Q: What does DFT-PBEsol give for EuBi3 in P4/mmm, tetragonal (+1.5% biaxial strain in the (001) plane, other dimensions held) (remark: doubtful: the k-mesh, or the interpolation on it, may be too coarse)?
A: The nearest-neighbor distance averaged over all atoms is 3.513 Å, the minimum first-shell distance around Bi is 3.513 Å and the longest Bi–X distance (X = first-shell neighbor) is 3.516 Å.

Q: What does DFT-PBE give for a two-dimensional structure of WTe2 (+1.6% uniaxial strain in its plane, at right angles to a shortest lattice vector)?
A: The lowest zone-center optical phonon frequency (negative if imaginary) is 117.2 cm^-1.